First-principles data

When Ir2B3 [P63/mmc] is calculated with MS-B86bl, the average DOS within approximately ±0.2 eV of the Fermi level is 0.225 states/eV per atom.

We ran DFT (PBEsol) on Hf3Ru4Sb [R-3m, no. 166] and found that its average DOS within approximately ±0.2 eV of the Fermi level is 0.811 states/eV per atom.

We ran DFT (PBEsol) on Mn2NbS4 [C2/m, no. 12] (constrained to the Mn2VS4 lattice) and found that its average DOS within approximately ±0.2 eV of the Fermi level is 0.639 states/eV per atom, its spin polarisation near the Fermi level is -18.61 % and its maximum spin magnetic moment on a single atom is 1.842 Bohr magnetons.

We ran hybrid DFT (HSE06) on Au3Cu [Pm-3m, no. 221] (remark: doubtful) and found that its average DOS within approximately ±0.2 eV of the Fermi level is 0.286 states/eV per atom.

When Ca4CdSn2 [R-3m] (at 2 GPa) is calculated with OFR2, the average DOS within approximately ±0.2 eV of the Fermi level is 0.189 states/eV per atom.

We ran DFT (LDA) on CoNi4Al5 [P3m1] and found that its average DOS within approximately ±0.2 eV of the Fermi level is 0.717 states/eV per atom, its spin polarisation near the Fermi level is -21.39 % and its maximum spin magnetic moment on a single atom is 0.909 Bohr magnetons.

We ran DFT (LDA) on YScCTe [P63mc, no. 186] (constrained to the YScCSe lattice) and found that its average DOS within approximately ±0.2 eV of the Fermi level is 0.198 states/eV per atom.

When RuGe [C2/m, no. 12] (+1% [001] uniaxial strain) is calculated with optPBE-vdW, the average DOS within approximately ±0.2 eV of the Fermi level is 0.724 states/eV per atom.

We ran BEEF-vdW on PdTi [Pm-3m, no. 221] (under 16 GPa pressure) and found that its average DOS within approximately ±0.2 eV of the Fermi level is 1.546 states/eV per atom, its mean magnitude of the group velocity on the Fermi surface is 3.647 10⁵ m/s, its c11 is 173.1 GPa, its c12 is 234.1 GPa and its c44 is 65.11 GPa.

When MAX-phase Nb2GaC (+1% [0001] uniaxial strain) is calculated with HISS+SOC, the average DOS within approximately ±0.2 eV of the Fermi level is 0.324 states/eV per atom, the strain-induced change in total energy is 0.975 meV/atom and the tension-positive uniaxial stress is 2.446 GPa.

We ran DFT (r2SCAN) on Ti2Rh [I4/mmm, no. 139] and found that its average DOS within approximately ±0.2 eV of the Fermi level is 0.422 states/eV per atom and its mean magnitude of the group velocity on the Fermi surface is 4.430 10⁵ m/s.

We ran DFT (PBEsol) on LaTa2Si2C [P4/mmm, no. 123] and found that its average DOS within approximately ±0.2 eV of the Fermi level is 0.535 states/eV per atom.

We ran DFT (PBEsol) on Cd4HgO5 [C2/m, no. 12] (biaxially strained by +1.2% in the (001) plane) (remark: doubtful: the average over energy may be far from the value at the Fermi level itself, and can even change the other way) and found that its average DOS within approximately ±0.2 eV of the Fermi level is 0.264 states/eV per atom.

When Pt2Cu3 [I4/mmm, no. 139] is calculated with DFT (r2SCAN), the average DOS within approximately ±0.2 eV of the Fermi level is 0.461 states/eV per atom, the isotropic shear modulus μ (Hill approximation) is 61.03 GPa, the E_Hill is 166.3 GPa, the c11 is 299.9 GPa, the c12 is 143.0 GPa and the c13 is 189.2 GPa.

We ran DFT (PBEsol) on Cr6Ni3Pt [Amm2] (at 8 GPa) and found that its average DOS within approximately ±0.2 eV of the Fermi level is 1.211 states/eV per atom.

When Sc2SbTe [Pmmn, no. 59] (constrained to the Sc2SbSe lattice) is calculated with DFT (PBEsol), the average DOS within approximately ±0.2 eV of the Fermi level is 0.464 states/eV per atom, the isotropic shear modulus μ (Hill approximation) is 48.87 GPa, the E_Hill is 127.0 GPa, the Hill-averaged Poisson ratio is 0.299, the v_L (polycrystal) is 5.217 km s⁻¹ and the polycrystalline transverse sound velocity is 2.794 km s⁻¹.

We ran DFT (PBEsol) on Ba2TiTaO6 [Fm-3m] and found that its average DOS within approximately ±0.2 eV of the Fermi level is 0.208 states/eV per atom.

When SrCuSi [P63/mmc, no. 194] is calculated with hybrid DFT (HSE06), the average DOS within approximately ±0.2 eV of the Fermi level is 0.408 states/eV per atom.

When VRu2TiN4 [P3m1, no. 156] is calculated with DFT (r2SCAN), the average DOS within approximately ±0.2 eV of the Fermi level is 0.356 states/eV per atom.

When ZrW3Si2 [Fmm2, no. 42] is calculated with AM05, the average DOS within approximately ±0.2 eV of the Fermi level is 0.775 states/eV per atom.

When Co7Ga3 [C2/m, no. 12] is calculated with DFT (PBEsol), the average DOS within approximately ±0.2 eV of the Fermi level is 0.995 states/eV per atom, the spin polarisation near the Fermi level is -46.96 %, the isotropic shear modulus μ (Hill approximation) is 66.23 GPa, the E_Hill is 179.4 GPa, the maximum spin magnetic moment on a single atom is 1.673 Bohr magnetons and the Hill-averaged Poisson ratio is 0.355.

When Hf4S [Pm-3m] is calculated with SCAN+rVV10, the average DOS within approximately ±0.2 eV of the Fermi level is 0.626 states/eV per atom.

When Ba2ZnCd [Imm2, no. 44] is calculated with HSE12s+SOC (remark: doubtful), the average DOS within approximately ±0.2 eV of the Fermi level is 0.844 states/eV per atom.

We ran DFT (LDA) on RuRh2In3 [P4/mmm, no. 123] and found that its average DOS within approximately ±0.2 eV of the Fermi level is 0.364 states/eV per atom.

We ran DFT (PBEsol) on Mn2B3 [P63/mmc, no. 194] and found that its average DOS within approximately ±0.2 eV of the Fermi level is 0.516 states/eV per atom.

We ran DFT (PBEsol) on Ga2AsSb [R3m, no. 160] (biaxially strained by +2% in the (10-10) plane) and found that its average DOS within approximately ±0.2 eV of the Fermi level is 0.037 states/eV per atom, its strain-induced change in total energy is 6.988 meV/atom and its avg. in-plane stress (+ = tension) is 2.247 GPa.

When HfTiSe2Te2 [Cm, no. 8] is calculated with r2SCAN+D3(BJ), the average DOS within approximately ±0.2 eV of the Fermi level is 0.222 states/eV per atom, the isotropic shear modulus μ (Hill approximation) is 20.77 GPa, the E_Hill is 50.72 GPa and the Hill-averaged Poisson ratio is 0.221.

We ran DFT (r2SCAN) on Ag7Sn2 [P-3m1] and found that its average DOS within approximately ±0.2 eV of the Fermi level is 0.223 states/eV per atom.

When CaMgAuSi2 [I-4m2] (on the lattice of SrMgAuSi2) is calculated with AM05, the average DOS within approximately ±0.2 eV of the Fermi level is 0.220 states/eV per atom.

When Hf4Zr2FeAs2 [Amm2, no. 38] is calculated with hybrid DFT (HSE06), the average DOS within approximately ±0.2 eV of the Fermi level is 0.485 states/eV per atom.

We ran DFT (PBEsol) on A15 Mo3Al [Pm-3n] (+2% uniaxial strain along [111], other dimensions held) and found that its average DOS within approximately ±0.2 eV of the Fermi level is 0.457 states/eV per atom, its strain-induced change in total energy is 6.609 meV/atom and its tension-positive uniaxial stress is 7.286 GPa.

When MnTiVO4 [Cm, no. 8] (biaxially strained by +1.6% in the (010) plane) is calculated with DFT (r2SCAN) (remark: doubtful: the average over energy may be far from the value at the Fermi level itself, and can even change the other way), the average DOS within approximately ±0.2 eV of the Fermi level is 0.155 states/eV per atom.